First-principles data

| crystal | symmetry | system | method | remark | result |
|---|---|---|---|---|---|
| amorphous indium gallium oxide with an atomic In:Ga ratio of 1:1 | - | O atom (bonded to 3 In and 1 Ga; 3.57 Å from the defect) at an O vacancy holding one H (charge -1; as H on metal; the missing O was bonded to 1 In and 2 Ga; nearest metals Ga at 1.9 Å, Ga at 2.0 Å, In at 2.2 Å, In at 3.1 Å and Ga at 3.2 Å) | LAK on r2SCAN geometries | such values missed their lab check; a learned potential made the glass; it may ionize in a larger cell; metals trap two of the electrons, and in HSE06 such forms are almost never as stable as charge +1 | ¹⁷O quadrupolar coupling constant C_Q 2.43 MHz |
| methylated a-SiO2 (SiOCH model) with 2.8 Si-CH3 and 1.4 OH per nm² | - | reaction O-H* + PCl3 → O-PCl2* + HCl, lateral cell area 1.45 nm², under 10 Pa of gas | transition-state theory on ωB97M-V//r2SCAN+rVV10 | r2SCAN+rVV10 missed its lab check on sticking probabilities; one patch of a glass that a learned potential made; the slab may have a lower form | Arrhenius activation energy of the surface reaction starting from the adsorbed state at 250 °C 1.57 eV; lg(k/s⁻¹) for the reaction starting from the adsorbed state, 250 °C -3.5; decadic logarithm of the reverse reaction rate constant, k in s⁻¹, at 250 °C -5.4; log10 of the fraction of impinging molecules that react at 250 °C -15.1 |
| La3V2N6 | I4/mmm | r2SCAN structure | r2SCAN with spin–orbit coupling + Boltzmann transport with a constant mean free path | not checked against measurements | [ρ(B) − ρ(0)]/ρ(0) (orbital, B ⊥ J, mean of three axes, Bλ = 100 T nm) 1.2 %; [ρ(B) − ρ(0)]/ρ(0) (orbital, B ⊥ J, mean of three axes, Bλ = 1000 T nm) 38 %; longitudinal orbital magnetoresistance Δρ/ρ at Bℓ = 100 T nm, averaged over three axes 0.49 %; longitudinal orbital magnetoresistance Δρ/ρ at Bℓ = 1000 T nm, averaged over three axes 9.3 % |
| indium gallium zinc oxide | P2/m | P substituting for O, Ga and Zn ordered in rows, charge 0, spin 1/2, on the O site with 2 Ga and 2 Zn at a mean 2.03 Å, about Cs symmetry, nucleus: O with 1 Ga at 1.84 Å and 2 Zn at 1.95 to 1.98 Å, 2.87 Å from the atom with the most spin, mean of 2 alike | DD-PBE0 on HSE06 geometries | this charge is never the stable one | isotropic ¹⁷O hyperfine constant A_iso -48.9 MHz; anisotropic part b of the ¹⁷O hyperfine interaction (A∥ = a_iso + 2b) -12.2 MHz; nuclear quadrupole coupling constant of ¹⁷O 4.69 MHz; net unpaired spin inside the atomic Voronoi polyhedron 0.075 electrons |
| acidic Ge–O hydrolysis (cluster: Ge(OH)3-OGe(OH)3, model for: GeO2, etchant: aq. H3O⁺) | - | associative attack at 1 molar etchant, with 3 more water molecules included explicitly | r2SCAN-D4/SMD//B3LYP-D4 | this method missed its lab check; in ωB97M-V/SMD it lies below a neighboring minimum, so is no barrier from that side; probably too high, as the hydronium must stay beside the bond | relative Gibbs energy of TS1 (Ge-O formation, 25 °C, separated reactants taken as zero) 29.6 kJ mol⁻¹; Gibbs energy ΔG of transition state 2 (transfer of hydrogen) relative to the infinitely separated reactants at 25 °C 35.2 kJ mol⁻¹ |
| a-In–Ga–Zn–O with cation ratio In:Ga:Zn = 2:1:1 | - | O atom (bonded to 1 In and 2 Ga; 3.57 Å from the defect) at an O vacancy holding two H (charge 0; as two H on metals; the missing O was bonded to 1 In, 1 Ga and 2 Zn; nearest metals In at 1.9 Å, Ga at 2.0 Å, Zn at 2.1 Å, Zn at 2.2 Å and Zn at 3.6 Å) | HSE06 on r2SCAN geometries | such values missed their lab check; a learned potential made the glass; the sign means little, as η is near 1 | ¹⁷O quadrupolar coupling constant C_Q 4.62 MHz |
| porous OSG low-k dielectric (SiCOH) with Si:CH3 = 3:2 (represented by Si27C18O45H54) | - | one CO molecule, lowest-energy site in one cell, centered 2.65 Å from the nearest atom of the pristine glass, shortest contact O–H 2.78 Å | rev-vdW-DF2 on r2SCAN+rVV10 geometries | not checked against measurements; the glass is a bond-switching model | incorporation energy E_inc (free-gas reference, negative means bound) -0.21 eV |
| W (110), bare | - | reaction Hf(NMe2)4 → C8H23HfN4* + H* (by C-H scission; Hf(NMe2)4 = tetrakis(dimethylamido)hafnium) at a full inhibitor layer of methanesulfonic acid (bound by MeSO3H → CH3SO3* + ½ H2; 6.1 per nm²), less one molecule per cell,, lateral cell area 1.48 nm², under 10 Pa of gas | transition-state theory on optB88-vdW//r2SCAN+rVV10 | not checked against measurements; a lower path may exist; an unconfirmed saddle; the inhibitors move aside, over an unknown barrier; with estimated vibrations | log10 of the fraction of impinging molecules that react at 250 °C -16.9 |
| gas-phase dissociative electron attachment e⁻ + Sc(vinyl)Cl2 → Sc(vinyl)Cl⁻ + Cl | - | - | PBE0-D3(BJ)//ωB97X-D3(BJ) | not checked against measurements | 0 K thermochemical limit for the reaction 4.34 eV |
| monoclinic hafnium dioxide | P2_1/c | Li substituting for Hf, direction-averaged, defect charge -3, carrier-phonon scattering not included | PBEsol (partly with r2SCAN force constants) + T-matrix and Boltzmann transport | the same calculation in r2SCAN missed its lab check on dopants that give free carriers; the defect's scattering is probably a little low; the host's anharmonic force constants fit less well than usual; rough, as an atom is too loosely held to be harmonic | kL (300 K, defect conc. 1e17 cm⁻³) 13.1 W m⁻¹ K⁻¹; κL at room temperature with 1 × 10¹⁸ defects/cm³ 13.1 W m⁻¹ K⁻¹; kL (300 K, defect conc. 1e19 cm⁻³) 12.5 W m⁻¹ K⁻¹; lattice thermal conductivity κL (300 K, 1e20 defects/cm³) 9.26 W m⁻¹ K⁻¹; lattice thermal conductivity at room temperature for a defect concentration of 1 × 10²¹ cm⁻³ 4.18 W m⁻¹ K⁻¹ |
| single adatom of Cu on Mo(110) with one quarter of its top-layer sites taken by Bi | - | - | DFT-PBEsol | the same calculation in r2SCAN+rVV10 missed its lab check on metal adatoms; the added element's arrangement is assumed | adatom adsorption energy E_ads (gas-phase atom as zero, negative if bound) -3.262 eV |
| first intermediate in the aqueous cleavage of the Si-O bond of SiF3-OSi(OSiH3)3 (a cluster model of SiO2) by acid hydrolysis with H3O⁺ | - | 3 further explicit waters, etchant at 1 mol/L, associative path; at this point: adduct | ωB97M-V/SMD//B3LYP-D4 | - | Si-O Wiberg bond order (bond to the leaving group) 0.69; IAO-derived charge of the silicon center 2.05 e; partial charge on the leaving oxygen from intrinsic atomic orbital analysis -1.01 e |